First-principles data

C on Si's site with added H near the interface of SiO2 on Si(001), 3.8 Å into the Si from interface 1
functional: HSE06
remark: one site in one model
integrated spin density in charge state +1: 0.00 μB

In_Sn in a puckered SnSe single layer without substrate
functional: HSE06
remark: such sites, shapes and spins missed their lab check
total magnetic moment (spin only) in charge state -1: 0.0 μB
nearest-neighbour In–Se distance in charge state -1: 2.98 Å
net Bader charge of In in the -1 charge state: 0.59 e

Sn_W–V_S complex in free-standing monolayer 2H-WS₂
functional: HSE06
remark: the spin is unsure; may be a broken-symmetry spin state; such sites, shapes and spins missed their lab check
total magnetic moment (spin only) in charge state 0: 0.0 μB

O vacancy decorated with H and F near the interface of amorphous HfO₂ on amorphous In₃GaZn₂O₈, 0.1 Å into the amorphous HfO2 from interface 1
functional: HSE06
remark: one site in one model
integrated spin density in charge state +2: 0.00 μB

V_O with added H near the a-SiO₂/a-InGaZnO₄ interface (model 2), 2.3 Å into the amorphous InGaZnO4 from interface 1
functional: HSE06
remark: one site in one model
integrated spin density in charge state +1: 0.00 μB
closest-neighbor bond length of the H atom, to Zn, charge state +1: 1.746 Å
IAO charge of the H atom, charge state +1: -0.34 e

interstitial H near the Al₂O₃/Al₀.₂₅Ga₀.₇₅N(0001) interface, 5.0 Å into the Al0.25Ga0.75N from interface 2, the N face, (000-1), of Al0.25Ga0.75N against Al2O3, bonded to 1 Ga + 1 N at charge +1, bonded to 1 Al + 2 Ga at charge -1
functional: HSE06
remark: one site in one model
integrated spin density in charge state +1: 0.00 μB
closest-neighbor bond length of the H atom, to N, charge state +1: 1.008 Å
IAO charge of the H atom, charge state +1: 0.24 e

a Si vacancy near the interface of SiO2 on Si0.75Ge0.25(110) strained to Si, 4.5 Å into the Si0.75Ge0.25 from interface 2, at a site bonded to 1 Ge + 3 Si
functional: HSE06
remark: one site in one model; a broken-symmetry spin state
integrated spin density in charge state 0: 0.00 μB
minimum cross-vacancy Si-Ge distance, q = 0: 2.75 Å
largest Hirshfeld atomic magnetic moment, on Si, in charge state 0: -0.53 μB

H_Se point defect in suspended monolayer 1T-ZrSe₂
functional: HSE06
remark: such sites, shapes and spins missed their lab check
total magnetic moment (spin only) in charge state +1: 0.0 μB
nearest-neighbour H–Zr distance in charge state +1: 2.32 Å
net Bader charge of H in the +1 charge state: -0.66 e

near-interfacial C-site Si in the SiO₂/4H-SiC(112̄0) system, 0.3 Å into the 4H-SiC from interface 2, at a site bonded to 1 O + 3 Si
functional: HSE06
remark: one site in one model
integrated spin density in charge state +1: 1 μB
closest-neighbor bond length of the Si atom, to O, charge state +1: 1.638 Å
IAO charge of the Si atom, charge state +1: 0.67 e
largest Hirshfeld atomic magnetic moment, on Si, in charge state +1: 0.28 μB

interstitial H near the interface of amorphous Al2O3 on amorphous InGaZn4O7, 3.9 Å into the amorphous Al2O3 from interface 1, bonded to 1 O at charge +1, bonded to 2 Al at charge -1
functional: HSE06
remark: one site in one model
integrated spin density in charge state -1: 0.00 μB
closest-neighbor bond length of the H atom, to Al, charge state -1: 1.693 Å
IAO charge of the H atom, charge state -1: -0.27 e

Bi adatom defect in free-standing monolayer MoSe₂ (2H phase)
functional: HSE06
remark: the spin is unsure; such sites, shapes and spins missed their lab check
total magnetic moment (spin only) in charge state -1: 2 μB

near-interfacial V_O in an amorphous Hf₀.₅Zr₀.₅O₂/SiO₂ bilayer, both layers amorphous, 2.7 Å into the amorphous Hf0.5Zr0.5O2 from interface 1, at a site bonded to 2 Hf + 1 Zr
functional: HSE06
remark: one site in one model
integrated spin density in charge state +2: 0.00 μB
minimum cross-vacancy Zr-Hf distance, q = +2: 3.42 Å